DFT results

r²SCAN gives the (0 0 1) PbTe2 surface (space group Pa-3) (15.3 Å slab) an ionization energy of 4.4 eV.

DFT-LDA gives an isolated sheet of HfS2 (space group R-3m) (thickness 1 layer) an ionization energy of 6.4 eV.

HSE gives the (0 1 0) NaSO2Br surface (space group P2_1/m) (8.2 Å slab) an ionization energy of 7.2 eV.

HSE predicts that the (1 0 1) CsIF surface (space group I4/mmm) (8.5 Å slab) has an ionization energy of 5.1 eV.

optB88-vdW predicts that the (0 1 0) ordered Ga0.5Al0.5BP2 surface (space group Cm) (7.0 Å slab) has an ionization energy of 5.7 eV.

DFT-LDA gives the (0 0 1) LiCaAs surface (space group Pnma) (7.8 Å slab) an ionization energy of 3.0 eV.

DFT-LDA predicts that the (0 1 0) SrCF surface (space group C2/m) (8.1 Å slab) has an ionization energy of 4.5 eV.

HSEsol gives the (100) surface of Al2BP2As (space group I-4m2) (9.1 Å film) an ionization energy of 5.4 eV.

HSEsol+SOC predicts that the (1 1 0) cubic elpasolite Cs2KInCl6 surface (7.7 Å slab) has an ionization energy of 7.4 eV.

HISS gives the (1 1 0) MgHfPt2Sb2 surface (space group I-42d) (4.5 Å slab) an ionization energy of 4.3 eV.

r2SCAN+D4 predicts that an isolated sheet of CuTeSeCl (space group P2_1/c) (thickness 1 layer) has an ionization energy of 5.4 eV.

HISS+SOC predicts that an isolated sheet of MoTe2 (space group P-6m2) (2 layers thick) has an ionization energy of 5.1 eV. Experimentally, MoTe2 (P63/mmc) has an ionisation energy of 4.9 eV ((0001) face, photoemission).

HISS predicts that the (1 0 0) Rb2NiCl5 surface (space group I4mm) (10.5 Å slab) has an ionization energy of 8.1 eV.

BLYP gives the (0 0 1) orthorhombic antiperovskite Sr3SiO surface (14.1 Å slab) an ionization energy of 1.7 eV.

HISS gives the (1 0 0) KBH4 surface (space group P4_2/nmc) (9.3 Å slab) an ionization energy of 7.9 eV.

r2SCAN+rVV10 predicts that the (1 1 0) β-Ni2P2O7 surface (14.9 Å slab) (remark: not the ground state) has an ionization energy of 7.0 eV.